TaNb2ReS8 (Imm2), substitutional P on the S site (site 3 of 4), 1 in every 16 substituted by r2SCAN meta-GGA -> density of electronic states g(E) within roughly 0.4 eV on either side of the Fermi level 0.373 states/eV per atom